With r2SCAN meta-GGA, we obtain for ScRu<sub>3</sub>C in Pm-3m, #221 a magnetic moment of 0.00 μB per atom.
Calculations on HfGeAs in P4/nmm, #129 with r2SCAN meta-GGA yield a magnetic moment of 0.00 μB per atom.
With r2SCAN meta-GGA, we obtain for ilmenite-type ZnSnO3 in R-3 a magnetic moment of 0.00 μB per atom.
Calculations on BaPt<sub>3</sub>Al<sub>4</sub> in P4/mmm, #123 with r2SCAN meta-GGA yield a magnetic moment of 0.00 μB per atom.
With r2SCAN meta-GGA, we obtain for CaAl<sub>2</sub>O<sub>4</sub> in Cmcm, #63 a magnetic moment of 0.00 μB per atom.
Calculations on K<sub>2</sub>SiTe<sub>3</sub> in C2/m, #12 with r2SCAN meta-GGA yield a magnetic moment of 0.00 μB per atom.
Calculations on HgZr<sub>2</sub>AsTe<sub>2</sub> in P-3m1, #164 with r2SCAN meta-GGA yield a magnetic moment of 0.00 μB per atom.
With r2SCAN+rVV10, we obtain for RbGeBr3 in Cc a magnetic moment of 0.00 μB per atom.
Calculations on K6SbCl3 in Pmn21 with r2SCAN+rVV10 yield a magnetic moment of 0.00 μB per atom.
Calculations on BaCaSiO<sub>4</sub> in Pnma, #62 with r2SCAN meta-GGA yield a magnetic moment of 0.00 μB per atom.
Calculations on ZnCN<sub>2</sub> in I-42d, #122 with r2SCAN+rVV10 yield a magnetic moment of 0.00 μB per atom.
With r2SCAN meta-GGA, we obtain for PrPt<sub>2</sub> in Fd-3m, #227 (remark: 4f moments left out) a magnetic moment of 0.00 μB per atom.
With r2SCAN meta-GGA, we obtain for TaSbO<sub>5</sub> in P-1, #2 a magnetic moment of 0.00 μB per atom.
With r2SCAN meta-GGA, we obtain for PrPt<sub>6</sub>B<sub>2</sub> in R-3m, #166 (remark: 4f moments left out) a magnetic moment of 0.00 μB per atom.
Calculations on UWO6 in R-3 with r2SCAN+D4 yield a magnetic moment of 0.00 μB per atom.
Calculations on TaSeS in P3m1 with r2SCAN+D4 yield a magnetic moment of 0.00 μB per atom.
Calculations on TlLaS<sub>2</sub> in R-3m, #166 with r2SCAN+rVV10 yield a magnetic moment of 0.00 μB per atom.
Calculations on GdHCl in R-3m, #166 with r2SCAN+rVV10 yield a magnetic moment of 0.00 μB per atom.
With r2SCAN+rVV10, we obtain for K<sub>2</sub>PtI<sub>6</sub> in P2<sub>1</sub>/c, #14 a magnetic moment of 0.00 μB per atom.
With HSE06+D3, we obtain for CuI in P-3m1 a magnetic moment of 0.00 μB per atom.
Calculations on PbHfO3 in Ima2 with r2SCAN meta-GGA yield a magnetic moment of 0.00 μB per atom.
With r2SCAN+rVV10, we obtain for cubic antiperovskite Ca<sub>3</sub>SiO a magnetic moment of 0.00 μB per atom.
Calculations on SrGeO3 in Pm-3m with r2SCAN meta-GGA yield a magnetic moment of 0.00 μB per atom.
With r2SCAN meta-GGA, we obtain for Pa<sub>2</sub>NiGa<sub>4</sub>Te<sub>2</sub> in I4/mmm, #139 a magnetic moment of 0.00 μB per atom.
With GGA-PBE, we obtain for beta-USi2 in P6/mmm a magnetic moment of 0.00 μB per atom.
Calculations on Nb<sub>5</sub>Si<sub>3</sub> in I4/mcm, #140 with r2SCAN meta-GGA yield a magnetic moment of 0.00 μB per atom.
Calculations on Li<sub>3</sub>CaH<sub>5</sub> in Cmcm, #63 with GGA-PBE yield a magnetic moment of 0.00 μB per atom.
Calculations on LaTaO<sub>4</sub> in Cmc2<sub>1</sub>, #36 with r2SCAN meta-GGA yield a magnetic moment of 0.00 μB per atom.
Calculations on Cs<sub>2</sub>Li<sub>2</sub>Pt<sub>3</sub>Ga<sub>4</sub> in P-3m1, #164 with GGA-PBE yield a magnetic moment of 0.00 μB per atom.
With r2SCAN meta-GGA, we obtain for Cs<sub>2</sub>NaCaF<sub>5</sub> in Imma, #74 a magnetic moment of 0.00 μB per atom.
With r2SCAN meta-GGA, we obtain for CeS in Fm-3m, #225 a magnetic moment of 0.00 μB per atom.
Calculations on NbGa2 in I41/amd with r2SCAN meta-GGA yield a magnetic moment of 0.00 μB per atom.